First-principles data

compound; system; theory; remark; result
MgSiO₃ glass; reaction Si-O + NH3 → Si-NH2 + H-O of one molecule with one Si-O bond, at one 1.56 Å bond picked for a low transition state and for a low product, with the attacked Si bonded to 4 O, and the leaving O to 1 Si and 1 Mg at an angle of 135° to the bond; rev-vdW-DF2 on r2SCAN+rVV10 geometries; "the same calculation in r2SCAN+rVV10 missed its lab check on reaction energies; a learned potential made the glass; other bonds change too; the search is unsure in glasses with a metal; the attacked bond doesn't fully break"; energy change on reaction, starting from the free gas and the gas-free glass (negative when favoured) 0.02 eV
CHNH₂* → NH₂* + CH* on the Si-terminated TiSi(210) surface (b < c < a); -; optB88-vdW//rev-vdW-DF2; not checked against measurements; surface reaction energy ΔE, each adsorbate in its own cell -0.18 eV
surface step CCCCHO* + O* → CCCCO* + OH* on the (101̄1) face of ruthenium; -; optB88-vdW//rev-vdW-DF2; not checked against measurements; surface reaction energy ΔE, each adsorbate in its own cell 0.78 eV
decomposition of adsorbed SiH₂OH to adsorbed SiH₂ and adsorbed OH on the Mo(321) surface; -; optB88-vdW//rev-vdW-DF2; not checked against measurements; surface reaction energy ΔE, each adsorbate in its own cell -0.66 eV
Al(Me-amd)Cl₂* → Al(Me-amd)Cl* + Cl* on the Al/Rh-terminated RhAl(110) surface; Me-amd: N,N'-dimethylacetamidinate; r2SCAN+rVV10//rev-vdW-DF2; this method puts whole depositions too far uphill; surface reaction energy ΔE, each adsorbate in its own cell -0.11 eV
amorphous HfO₂ with 6.7 OH/nm²; "reaction O-H* + HfCp(NMe2)3 → O-Hf(C5H5)(NMe2)2* + HNMe2 (HfCp(NMe2)3 = (cyclopentadienyl)tris(dimethylamido)hafnium) at a full inhibitor layer of 3-hexyne (bound by hexyne + H* → C6H11*; 2.5 per nm²), less one molecule per cell,, 1.19 nm² supercell"; ωB97M-V//r2SCAN+rVV10; "not checked against measurements; includes a rearrangement of the surface; one patch of a glass that a learned potential made"; energy of the separated products relative to the separated reactants -1.71 eV
amorphous SiO₂ with 4.1 OH/nm²; "reaction O-[C5H13O2Si]* + Ru(EtCp)(dmpd) → O-Ru(EtCp)* + [C5H13O2Si]dmpd (Ru(EtCp)(dmpd) = (2,4-dimethylpentadienyl)(ethylcyclopentadienyl)ruthenium) at a full inhibitor layer of trimethoxy(propyl)silane (bound by Si(nPr)(OMe)3 + H* → SiC5H13O2* + CH4O; 2.8 per nm²), less one molecule per cell,, 1.45 nm² supercell"; optB88-vdW//r2SCAN+rVV10; "not checked against measurements; one patch of a glass that a learned potential made; the separated products may be too high; the slab has a lower form"; energy of the separated products relative to the separated reactants 2.74 eV
silicon (100) surface in the 2×1 reconstruction with one fluorine atom at each end of every dimer; "etch step (*Si)2(*SiF)SiF + F2(g) → (*Si)2SiF2 + *SiF2 (F2 breaking the Si-Si dimer bond; biaxially strained by +2%), 1.23 nm² surface cell"; HSE06-D3(BJ)//r2SCAN+rVV10; not checked against measurements; reaction energy from separated reactants to product -8.34 eV
removal of the CH₃C(O)CC(CH₃)O ligand from adsorbed Ir(CH₃C(O)CC(CH₃)O) on Ir(111) to form Ir* + CH₃C(O)CC(CH₃)O*; -; optB88-vdW//rev-vdW-DF2; this method puts whole depositions too far uphill; surface reaction energy ΔE, each adsorbate in its own cell 0.27 eV
the reaction Ti(C2H5)CpCl2* + H* → TiCpCl2* + C2H6* on Al-terminated γ-TiAl(110); -; RPBE//rev-vdW-DF2; "this method puts whole depositions too far uphill; may include the slab's own magnetism"; surface reaction energy ΔE, each adsorbate in its own cell -1.43 eV
a-Si₃N₄ with 4.3 NH₂/nm² and 4.3 NH/nm²; etch step (*N)3Si(NH2) + HF(g) + NH3(g) → (*N)2SiF(NH2) + *NH + NH3(g) (HF breaking the Si-N back bond, with NH3 as the proton's relay), four-coordinate Si site, Si-N = 1.72/1.75/1.77/1.77 Å in the initial state, 1.77 Å bond dissociates, 1.16 nm² periodic cell; rev-vdW-DF2//r2SCAN+rVV10; "not checked against measurements; its edge-sharing tetrahedra may be unusually reactive; one patch of a glass that a learned potential made; one site of one small amorphous model; the surface is metastable, as it has a lower form"; "energy of the separated products relative to the separated reactants -1.05 eV; energy of reaction from infinitely separated reactants to surface-bound products prior to desorption -1.40 eV; energy required to desorb the volatile reaction product 0.36 eV"
hydroxylated rutile-phase SnO₂(110) bearing 4.7 terminal and 4.7 bridging OH groups per nm²; "reaction O-H* + O-Sn(NMe2)3* → (O)2Sn(NMe2)2* + HNMe2 (later ligand exchange; following O-H* + Sn(NMe2)4 → O-Sn(NMe2)3* + HNMe2; the grafted Sn is bonded to one O and one OH of the surface), 1.29 nm² surface cell"; r2SCAN+rVV10; "not checked against measurements; sensitive to the slab's thickness"; energy change of reaction to the separated products at the most favorable site identified 0.34 eV
clean W(110) surface; "reaction [C2H5O]* + Mo(NtBu)2(NMe2)2 → NMe2* + [C2H5O]Mo(NtBu)2(NMe2) (Mo(NtBu)2(NMe2)2 = bis(tert-butylimido)bis(dimethylamido)molybdenum) at a full inhibitor layer of ethanol (bound by EtOH → C2H5O* + ½ H2; 6.7 per nm²), less one molecule per cell,, 1.48 nm² supercell"; r2SCAN+rVV10; "not checked against measurements; the reference layer relaxed to a lower form"; E(adsorbed products) − E(separated reactants) -0.07 eV
bond scission in Mo(NH₂)(HF)F₃* to give Mo(NH₂)F₃* and HF* on a β-Mo₂N(001) slab terminated by Mo and N atoms; -; r2SCAN+rVV10//rev-vdW-DF2; "this method puts whole depositions too far uphill; may include the slab's own magnetism"; surface reaction energy ΔE, each adsorbate in its own cell -0.05 eV
reaction Sc(N(CH3)2)3* → Sc(CH3NCH2)(N(CH3)2)2* + H* on Al/Sc-terminated Al3Sc(111); -; r2SCAN+rVV10//rev-vdW-DF2; this method puts whole depositions too far uphill; surface reaction energy ΔE, each adsorbate in its own cell -0.12 eV
amorphous Si₄₀C₄₄H₆₀ (SiC:H, [H] = 42 at.%); reaction Si-CH3 + H2 → Si-H + CH4 of one molecule with one Si-CH3 bond, averaged over 3 representative bonds; rev-vdW-DF2 on r2SCAN+rVV10 geometries; "the same calculation in r2SCAN+rVV10 missed its lab check on reaction energies; the glass is a bond-switching model"; reaction energy ΔE (from the isolated molecule and bare glass, byproduct released as gas, negative if favorable) -0.18 eV
bond cleavage in adsorbed SiClOC(CH₃)(CHC(CH₃)(O)) yielding the adsorbates SiOC(CH₃)(CHC(CH₃)(O)) and Cl on the Si-terminated (011) facet of the MnP-type phase of RhSi (cell edges b < a < c); -; r2SCAN+rVV10//rev-vdW-DF2; not checked against measurements; surface reaction energy ΔE, each adsorbate in its own cell 0.52 eV
SiI₃* → SiI₂* + I* on the Si-terminated TaSi₂(101̄2) surface; -; RPBE//rev-vdW-DF2; "not checked against measurements; the surface itself rearranges"; surface reaction energy ΔE, each adsorbate in its own cell -0.24 eV
amorphous hydrogenated silicon-rich nitride (SiN:H) with 13 atomic percent hydrogen (simulation cell Si₅₂N₅₆H₁₆); reaction Si-H + H2O → Si-OH + H2 of one molecule with one Si-H bond, lowest identified by screening such bonds; rev-vdW-DF2 on r2SCAN+rVV10 geometries; "the same calculation in r2SCAN+rVV10 missed its lab check on reaction energies; the glass is a bond-switching model"; reaction energy ΔE (from the isolated molecule and bare glass, byproduct released as gas, negative if favorable) -1.27 eV
the reaction AlH3Br* → AlH2Br* + H* on Al-terminated Al3Ta(110); -; RPBE//rev-vdW-DF2; this method puts whole depositions too far uphill; surface reaction energy ΔE, each adsorbate in its own cell 0.05 eV
surface step SiH₂OC(CH₃)(CHC(CH₃)(O))* → SiHOC(CH₃)(CHC(CH₃)(O))* + H* on the Ni/Si-terminated NiSi(111) surface; -; optB88-vdW//rev-vdW-DF2; not checked against measurements; surface reaction energy ΔE, each adsorbate in its own cell -0.41 eV
elementary step CH₃NC(CH₃)NCH* → CH₂NC(CH₃)NCH* + H* at the Al/Co-terminated (110) surface of CoAl; -; optB88-vdW//rev-vdW-DF2; not checked against measurements; surface reaction energy ΔE, each adsorbate in its own cell -0.03 eV
the reaction CCH2CHC* + O* → CCHCHC* + OH* on Rh(211); -; rev-vdW-DF2; not checked against measurements; surface reaction energy ΔE, each adsorbate in its own cell -0.45 eV
amorphous Al₂O₃ with 7.2 OH/nm²; "reaction O-H* + Mo(NMe2)4 → O-Mo(NMe2)3* + HNMe2 (Mo(NMe2)4 = tetrakis(dimethylamido)molybdenum) at a full inhibitor layer of bis(dimethylamino)dimethylsilane (bound by SiMe2(NMe2)2 + H* → SiC4H12N* + C2H7N; 1.8 per nm²), less one molecule per cell,, 1.11 nm² supercell"; rev-vdW-DF2//r2SCAN+rVV10; "not checked against measurements; one patch of a glass that a learned potential made; the slab has a lower form"; E(adsorbed products) − E(separated reactants) -1.07 eV